Computed values

| Compound | Space group | Case | Theory | Result |
|---|---|---|---|---|
| B33 ZrNi | Cmcm | (001) facet, 12.2 Å thick | DFT (PBE) | density of states within about 0.2 eV of the Fermi level 0.884 states/eV per atom |
| zircon-type BNbO$_4$ | - | (110) facet, 8.8 Å thick | DFT (PBEsol) | surface energy 1.47 J/m² |
| CdHg2Te3 | Imm2 | (010) surface, 20.7 Å film | HSE06+D3(BJ) | ionization energy 5.41 eV |
| TaW$_3$S$_7$Se | P3m1 | neutral $\mathrm{v_{W}}$ (site 2 of 3), 36-atom supercell, elemental reference states | PBE+D3(BJ) | formation energy 5.91 eV |
| WMoSe$_2$Te$_2$ | Pmn2$_1$ | two-dimensional (2D) nanosheet, thickness of 2 layers | PBE+D3(BJ) | cleavage energy 0.61 J/m² |
| GeSi$_3$C$_3$Sn | Cm | neutral $\mathrm{Si_{Ge}}$, 32-site supercell | DFT (r2SCAN) | mean outward shift of the defect site's first shell of neighbours -0.020 Å; largest shift of a host atom 0.025 Å |
| marcasite-type OsP2 | Pnnm | (010) surface, 14.7 Å film | DFT (PBEsol) | electron affinity 4.97 eV |
| HfZr$_2$SnS$_8$ | Cm | two-dimensional (2D) nanosheet, thickness of 2 layers | r2SCAN+rVV10 | electron affinity 5.61 eV |